Simulation summary

| Compound | Space group | System | Functional | Remark | Result |
|---|---|---|---|---|---|
| pyrite-type germanium oxide | - | - | MACE-MPA-0 (machine-learned potential) | - | highest Γ-point phonon frequency of the simulation cell 641.4 cm⁻¹ |
| bismuth(III) telluride | R3m | - | HSE06+D3(BJ) | doubtful: it includes the strain energy of another functional's geometry | energy relative to the R-3m phase 19.81 meV/atom |
| Cd2PbHgSTe3 | Pm | - | rSCAN | - | ΔEf -0.42 eV/atom |
| Mg6GeO8 | Fm-3m | - | PBEsol | - | electron effective mass m* 0.35 m0 |
| SnGe4O9 | C2 | - | MACE-MPA-0 (machine-learned potential) | - | frequency of the lowest Γ-point optical mode (negative values denote imaginary frequencies) 31.68 cm⁻¹ |
| Nb8Ag | I4/mmm | biaxial ε∥ = -0.5%, (001) plane | HSE06 | - | computed band gap Eg 0.00 eV |
| ZrIn3 | I4/mmm | - | HSE06 | - | frequency of the lowest Γ-point optical mode (negative values denote imaginary frequencies) 78.15 cm⁻¹ |
| ScBi3Se6 | R3m | - | GW (G0W0 from PBEsol) | - | computed band gap Eg 1.02 eV |
| ordered HgS0.5Se0.5 | I41/amd | P = 2 GPa | HSE06 | - | frequency of the lowest Γ-point optical mode (negative values denote imaginary frequencies) 37.65 cm⁻¹ |
| Nb3Ti2Mo4 | P-3m1 | on the lattice of Nb3W2Mo4 | r2SCAN | doubtful | near-Fermi-level density of states (DOS, window half-width ≈ 0.2 eV) 1.039 states/eV per atom |
| BaZnAlSi2 | I-4m2 | - | r2SCAN | - | near-Fermi-level density of states (DOS, window half-width ≈ 0.2 eV) 0.372 states/eV per atom; polarization-averaged intraband plasma energy 4.197 eV; ħω_p,ab 4.511 eV; Drude plasma energy ħω_p along the c axis 3.487 eV; direction-averaged ρλ 18.88 10⁻¹⁶ Ω m²; ρλ perpendicular to the c-axis 17.86 10⁻¹⁶ Ω m² |
| Nb3TiMo4 | P4/mmm | - | MACE-MPA-0 (machine-learned potential) | without LO-TO splitting | ω_max(Γ) 261 cm⁻¹ |